Computed values

- Na<sub>3</sub>LiTi<sub>4</sub>Ir<sub>4</sub>Sn<sub>4</sub> (P-43m, cubic): SCAN+rVV10 (remark: doubtful: it includes the strain energy of another functional's geometry) alloy formation enthalpy from the F-43m parent compounds LiTiIrSn and NaTiIrSn 6.521 meV per atom